Computed values

## beta-Si3N4 (space group P63/m), B on N's site, 2c (on the threefold axis) N site, neutral, B relaxed off the site, averaged over directions
r²SCAN + T-matrix and Boltzmann transport results
remark: this method missed its lab check; this method makes the pure crystal's conductivity far too high; a defect's relative effect may be much too large
threshold defect concentration (lowering the lattice thermal conductivity at 300 K by 10%): 1.4e+19 cm⁻³
threshold defect concentration (lowering the lattice thermal conductivity at 300 K by 50%): 2.5e+20 cm⁻³

## monoclinic gallium(III) oxide, sulfur atom occupying an oxygen lattice site (SO), threefold (two octahedral Ga neighbors) O site, neutral, averaged over directions
r²SCAN + T-matrix and Boltzmann transport results
remark: this method missed its lab check
threshold defect concentration (lowering the lattice thermal conductivity at 300 K by 10%): 1.5e+20 cm⁻³

## ZnInGaO₄ (indium gallium zinc oxide) (space group R3m), chromium atom occupying an indium lattice site (CrIn), ordered model, neutral, 3 unpaired electrons, averaged over directions
PBEsol (partly with r²SCAN force constants) + T-matrix and Boltzmann transport results
remark: the same calculation in r2SCAN missed its lab check; leaves out scattering by the defect's spin or reorientation; the real, disordered material conducts heat much less well
threshold defect concentration (lowering the lattice thermal conductivity at 300 K by 10%): 1.8e+20 cm⁻³

## bixbyite In2O3 (space group Ia-3), Ge on In's site, S6-symmetric In site, charge +1, no free-carrier scattering
r²SCAN + T-matrix and Boltzmann transport results
remark: this method missed its lab check on dopants that give free carriers; the defect's scattering is probably a little low
threshold defect concentration (lowering the lattice thermal conductivity at 300 K by 10%): 2.4e+20 cm⁻³

## baddeleyite-type hafnia, vanadium atom occupying a hafnium lattice site, charge +1, no free-carrier scattering, averaged over directions
PBEsol (partly with r²SCAN force constants) + T-matrix and Boltzmann transport results
remark: the same calculation in r2SCAN missed its lab check on dopants that give free carriers; the defect's scattering is probably a little low; the host's anharmonic force constants fit less well than usual
threshold defect concentration (lowering the lattice thermal conductivity at 300 K by 10%): 6.4e+19 cm⁻³
threshold defect concentration (lowering the lattice thermal conductivity at 300 K by 50%): 9.9e+20 cm⁻³

## 4H-silicon carbide (space group P6₃mc), indium atom occupying a carbon lattice site (InC), 4H polytype, hexagonal (h) C site, charge +1, 2 unpaired electrons, no free-carrier scattering, averaged over directions
HSE06 (partly with r²SCAN force constants) + T-matrix and Boltzmann transport results
remark: the same calculation in r2SCAN missed its lab check on dopants that give free carriers; the defect's scattering is probably a little low; leaves out scattering by the defect's spin or reorientation; from a small supercell, whose images affect the defect strongly
threshold defect concentration (lowering the lattice thermal conductivity at 300 K by 10%): 1.5e+18 cm⁻³
threshold defect concentration (lowering the lattice thermal conductivity at 300 K by 50%): 2.4e+19 cm⁻³

## Si (silicon), substitutional tantalum (TaSi), charge +1, Ta relaxed off the site, no free-carrier scattering
HSE06 (partly with r²SCAN force constants) + T-matrix and Boltzmann transport results
remark: the same calculation in r2SCAN missed its lab check on dopants that give free carriers; from a small supercell, whose images affect the defect strongly
threshold defect concentration (lowering the lattice thermal conductivity at 300 K by 10%): 1.1e+18 cm⁻³
threshold defect concentration (lowering the lattice thermal conductivity at 300 K by 50%): 2.5e+19 cm⁻³

## wurtzite beryllium oxide, hafnium atom occupying a beryllium lattice site (HfBe), charge +2, no free-carrier scattering, averaged over directions
PBEsol (partly with r²SCAN force constants) + T-matrix and Boltzmann transport results
remark: the same calculation in r2SCAN missed its lab check on dopants that give free carriers; the defect's scattering is probably a little low; rough, as a distortion around the defect is nearly unstable
threshold defect concentration (lowering the lattice thermal conductivity at 300 K by 10%): 3.3e+18 cm⁻³
threshold defect concentration (lowering the lattice thermal conductivity at 300 K by 50%): 4.8e+19 cm⁻³

## diamond (carbon), substitutional boron (BC), neutral, 1 unpaired electron
HSE06 (partly with r²SCAN force constants) + T-matrix and Boltzmann transport results
remark: the same calculation in r2SCAN missed its lab check; leaves out scattering by the defect's spin or reorientation; the change in the bonds probably reaches beyond the atoms calculated; rough, as its electronic state depends on the k-points; the force constants are rough
threshold defect concentration (lowering the lattice thermal conductivity at 300 K by 10%): 8.2e+18 cm⁻³
threshold defect concentration (lowering the lattice thermal conductivity at 300 K by 50%): 1.2e+20 cm⁻³

## zinc-blende GeSi (space group F-43m), Nb on Ge's site, ordered model, charge +1, Nb relaxed off the site, no free-carrier scattering
HSE06 (partly with r²SCAN force constants) + T-matrix and Boltzmann transport results
remark: the same calculation in r2SCAN missed its lab check on dopants that give free carriers; from a small supercell, whose images affect the defect strongly; the real, disordered material conducts heat much less well
threshold defect concentration (lowering the lattice thermal conductivity at 300 K by 10%): 3.2e+18 cm⁻³
threshold defect concentration (lowering the lattice thermal conductivity at 300 K by 50%): 4.3e+19 cm⁻³

## wurtzite ZnO (space group P63mc), Al on Zn's site, charge +1, no free-carrier scattering, averaged over directions
HSE06 (partly with r²SCAN force constants) + T-matrix and Boltzmann transport results
remark: the same calculation in r2SCAN missed its lab check on dopants that give free carriers; the defect's scattering is probably a little low
threshold defect concentration (lowering the lattice thermal conductivity at 300 K by 10%): 5.6e+19 cm⁻³
threshold defect concentration (lowering the lattice thermal conductivity at 300 K by 50%): 7.4e+20 cm⁻³

## zincblende boron arsenide, molybdenum atom occupying a boron lattice site (MoB), charge +1, 2 unpaired electrons, no free-carrier scattering
r²SCAN + T-matrix and Boltzmann transport results
remark: this method missed its lab check on dopants that give free carriers; leaves out scattering by the defect's spin or reorientation
threshold defect concentration (lowering the lattice thermal conductivity at 300 K by 10%): 3.8e+17 cm⁻³
threshold defect concentration (lowering the lattice thermal conductivity at 300 K by 50%): 4.1e+18 cm⁻³

## zinc-blende AlAs (space group F-43m), V on Al's site, neutral, 2 unpaired electrons
HSE06 (partly with r²SCAN force constants) + T-matrix and Boltzmann transport results
remark: the same calculation in r2SCAN missed its lab check; leaves out scattering by the defect's spin or reorientation
threshold defect concentration (lowering the lattice thermal conductivity at 300 K by 10%): 9.9e+18 cm⁻³
threshold defect concentration (lowering the lattice thermal conductivity at 300 K by 50%): 1.4e+20 cm⁻³

## MgO (magnesium oxide), copper atom occupying a magnesium lattice site (CuMg), charge -1, no free-carrier scattering
r²SCAN + T-matrix and Boltzmann transport results
remark: this method missed its lab check on dopants that give free carriers; the defect's scattering is probably a little low
threshold defect concentration (lowering the lattice thermal conductivity at 300 K by 10%): 4e+19 cm⁻³
threshold defect concentration (lowering the lattice thermal conductivity at 300 K by 50%): 6.1e+20 cm⁻³

## GaN (gallium nitride), oxygen interstitial defect (Oᵢ), charge +1, 1 unpaired electron, no free-carrier scattering, averaged over directions
r²SCAN + T-matrix and Boltzmann transport results
remark: this method missed its lab check on dopants that give free carriers; the defect's scattering is probably a little low; leaves out scattering by the defect's spin or reorientation
threshold defect concentration (lowering the lattice thermal conductivity at 300 K by 10%): 9.9e+18 cm⁻³
threshold defect concentration (lowering the lattice thermal conductivity at 300 K by 50%): 1.4e+20 cm⁻³

## AlN (aluminum nitride), silicon atom occupying an aluminum lattice site (SiAl), charge +1, no free-carrier scattering, averaged over directions
PBEsol (partly with r²SCAN force constants) + T-matrix and Boltzmann transport results
remark: the same calculation in r2SCAN missed its lab check on dopants that give free carriers; the defect's scattering is probably a little low
threshold defect concentration (lowering the lattice thermal conductivity at 300 K by 10%): 8.5e+19 cm⁻³